First-principles data

formula & symmetry & case & theory & remark & formation energy [eV] \\
\hline
Hf2Zr2NbS10 & P3m1 & neutral S vacancy (site 1 of 10), 45-atom cell, from the pure elements & rVV10 & - & 3.56 \\
tetragonal TiNb$_2$Ge$_2$ & P4/mbm & neutral missing Nb atom ($\mathrm{V_{Nb}}$), 30-atom supercell, referenced to the pure elements & WC & doubtful: it includes the strain energy of another functional's geometry & 2.50 \\
orthorhombic Hf$_2$GeSiO$_8$ & Cmmm & neutral missing O atom ($\mathrm{V_{O}}$) (next to 1 Ge, 1 Hf and 1 Si), 24-atom supercell, referenced to the pure elements & MACE-MPA-0 (machine-learned potential) & - & 3.99 \\
SnCr2Te4 & I41/amd & neutral Te vacancy, 28-atom cell, from the pure elements & r2SCAN+rVV10 & doubtful: it includes the strain energy of another functional's geometry & 1.43 \\
monoclinic Ag$_2$SiTe$_3$ & P2$_1$/c & neutral interstitial Si ($\mathrm{Si_{i}}$), 24-atom supercell, referenced to the pure elements & PBEsol+D3(BJ) & doubtful: it includes the strain energy of another functional's geometry & 1.06 \\
CrCuBaAs2 & I-4m2, no. 119 & Cr_As^{0} defect, 25-atom supercell, referenced to the pure elements & r2SCAN+rVV10 & doubtful: it includes the strain energy of another functional's geometry & 4.06 \\
Co2AuTe4 & I41/amd & neutral Te-on-Au antisite, 28-atom cell, from the pure elements & GGA-PBEsol & - & 1.77 \\
triclinic Hf$_5$ZrTi$_2$N$_4$ & P1 & neutral missing Ti atom ($\mathrm{V_{Ti}}$), 36-atom supercell, referenced to the pure elements & vdW-DF3-opt1 & doubtful: it includes the strain energy of another functional's geometry & 3.91 \\
tetragonal YbPd$_2$Si$_2$ & I4/mmm & neutral missing Si atom ($\mathrm{V_{Si}}$), 25-atom supercell, referenced to the pure elements & MS-B86bl & doubtful: it includes the strain energy of another functional's geometry & 1.91 \\
trigonal Ga$_2$Al$_4$N$_5$P & P3m1 & neutral missing Al atom ($\mathrm{V_{Al}}$) (site 3 of 4), 36-atom supercell, referenced to the pure elements & GGA-PBEsol & - & 6.67 \\
monoclinic Sc$_4$AsSb$_2$Bi & P2/m & neutral missing Sb atom ($\mathrm{V_{Sb}}$) (site 2 of 2), 32-atom supercell, referenced to the pure elements & r²SCAN & - & 3.13 \\
rhombohedral LaPd$_4$ZnAl$_2$ & R$\bar{3}$m & neutral Zn-on-Al antisite ($\mathrm{Zn_{Al}}$), 32-atom supercell, referenced to the pure elements & PET-OMat-S (machine-learned potential) & - & 0.68 \\
Ga2TeS & Cm & neutral Ga vacancy (site 1 of 6), 36-atom cell, from the pure elements & rVV10 & - & 2.13 \\
ScZr4N & P-1 & neutral H interstitial, 36-atom cell, from the pure elements & GGA-PBEsol & - & -1.03 \\
hexagonal LaPdGa & P$\bar{6}$m2 & neutral interstitial H atom ($\mathrm{H_{i}}$), 36-atom supercell, referenced to the pure elements & r²SCAN & - & -0.31 \\
cubic RhPd$_3$ & Pm$\bar{3}$m & neutral Pd-on-Rh antisite ($\mathrm{Pd_{Rh}}$), 32-site supercell, μ_Pd at the Pd-rich limit & PET-OMAD-S (machine-learned potential) & - & -0.04 \\
orthorhombic Ba$_2$TaAs$_3$ & Cmcm & neutral missing Ba atom ($\mathrm{V_{Ba}}$), 24-atom supercell, referenced to the pure elements & r2SCAN+D3(BJ)-ATM & - & 2.77 \\
monoclinic LaAgGeTe$_3$ & P2$_1$/m & neutral Te-on-Ge antisite ($\mathrm{Te_{Ge}}$), 24-atom supercell, referenced to the pure elements & r²SCAN & - & 1.28 \\
cubic Na$_{10}$SrSn$_{12}$ & I$\bar{4}$3m & neutral interstitial H atom ($\mathrm{H_{i}}$), 46-atom supercell, referenced to the pure elements & r²SCAN & doubtful & 0.92 \\
trigonal HfTa$_5$N$_6$ & P$\bar{3}$m1 & neutral missing Hf atom ($\mathrm{V_{Hf}}$), 48-atom supercell, referenced to the pure elements & PET-OMAD-S (machine-learned potential) & - & 1.93 \\
triclinic Pb$_4$CdSTe$_4$ & P$\bar{1}$ & neutral interstitial Cd ($\mathrm{Cd_{i}}$), 30-atom supercell, referenced to the pure elements & GGA-PBEsol & doubtful: it relaxed to a cell whose proportions differ from the given one's by over 8% & 1.65 \\
rhombohedral ordered CdS$_{0.5}$Se$_{0.5}$ & R3m & neutral Se-on-S antisite ($\mathrm{Se_{S}}$) (site 1 of 4), 48-atom supercell, referenced to the pure elements & GGA-PBEsol & - & 0.13 \\
trigonal Ag$_5$Cu$_4$ & P$\bar{3}$m1 & neutral missing Ag atom ($\mathrm{V_{Ag}}$) (site 3 of 3), 36-site supercell, μ_Cu at the Cu-rich limit & r2SCAN+D3(BJ) & - & 1.05 \\
HfTi2N3 & P4/nmm & neutral N vacancy (next to 1 Hf and 5 Ti), 48-atom cell, from the pure elements & GGA-PBEsol & - & 2.98 \\